First-principles data

formula & case & functional & remark & ¹¹⁵In nuclear quadrupole coupling constant (C_Q) [MHz] \\
\hline
reduced-density amorphous InGaZnO₄ (ρ = 5.53 g cm⁻³) & In atom (bonded to 6 O; 2.79 Å from the defect) at interstitial H (charge +1; as a hydroxyl; nearest metals Zn at 2.5 Å, Ga at 2.7 Å, In at 2.8 Å, Zn at 2.9 Å and Zn at 3.0 Å) & LAK on r2SCAN geometries & such values missed their lab check, which had only other elements; a learned potential made the glass & -236 \\